Computed values

formula & space group & system & method & remark & result \\
\hline
cubic Ir1 Ru3 & Pm-3m, no. 221 & - & AM05 & - & formation energy 0.02 eV/atom \\
orthorhombic In1 La6 Pb3 & Pmm2, no. 25 & - & DFT (r2SCAN) & doubtful: it relaxed to a cell whose proportions differ from the given one's by over 8% & formation energy -0.65 eV/atom \\
orthorhombic Be2 Hg2 S1 Te3 & Pmm2, no. 25 & -1% biaxial strain parallel to (001) & evGW0@r2SCAN & - & theoretical smallest direct gap 1.098 eV \\
trigonal Ag1 H6 Na1 Pt1 & P312, no. 149 & - & SevenNet-0 (machine-learned potential) & - & lowest optical phonon at the zone centre (negative if imaginary) -136.1 cm⁻¹ \\
orthorhombic C1 Ge8 Si1 & Imm2, no. 44 & -3.6% biaxial strain parallel to (001) & DFT (LDA) & - & density of states within about 0.2 eV of the Fermi level 0.110 states/eV per atom \\
Ba2ScO3Cl & P4/nmm & - & DFT-PBEsol & - & mean electron effective mass 0.57 m_e \\
A15 wolfram & - & +1% strain along [110], no Poisson relaxation & MACE-MPA-0 (machine-learned potential) & without LO-TO splitting & highest zone-center phonon frequency 179 cm-1 \\
orthorhombic Cu2 Na2 S1 Se1 & Amm2, no. 38 & - & r2SCAN+D3(BJ)-ATM & - & formation energy -0.71 eV/atom \\
orthorhombic Sc1 Zr3 & Pmm2, no. 25 & - & DFT-PBEsol & - & transverse speed of sound in a polycrystal 2.767 km/s; elastic Debye temperature 325.0 K \\
rhombohedral Mg2 Te7 Zn5 & R3m, no. 160 & - & DFT (r2SCAN) & - & hole mass (harmonic mean over directions) 0.334 m_e \\
trigonal C6 Hf2 Nb1 Ta3 & P3m1, no. 156 & - & PET-OMAD-S (machine-learned potential) & - & bulk modulus 276 GPa \\
rhombohedral Bi2 Ca1 Li4 & R-3m, no. 166 & - & DFT-PBEsol & - & bulk modulus 30 GPa \\